When Ru substituting for Fe in FePd2Au in P4/mmm (1 in 8) is calculated with MS-B86bl, the density of states N(E) averaged over approximately EF ± 0.4 eV is 0.661 states/eV per atom, the spin polarization near the Fermi level is -33.50 %, the net magnetic moment of the simulation cell (spin only) is 27.39 Bohr magnetons and the largest local spin magnetic moment μ_spin is 3.332 Bohr magnetons.
When neutral Ca on the Al site in AlZnCuCa in R3m, no. 160 (calculated in a cell of 32 atoms) is calculated with PBEsol, the density of states N(E) averaged over approximately EF ± 0.4 eV is 0.443 states/eV per atom.
We ran HSE06 on a neutral Si-on-Ta antisite (5-fold site) in Ta2VC2Si in I4mm (30-atom cell) and found that its density of states N(E) averaged over approximately EF ± 0.4 eV is 0.254 states/eV per atom.
When a K-for-Sr substitution in Rh2SrB2N in I4/mmm, no. 139 (on 1 of 5 sublattice sites) is calculated with LDA, the density of states N(E) averaged over approximately EF ± 0.4 eV is 0.355 states/eV per atom.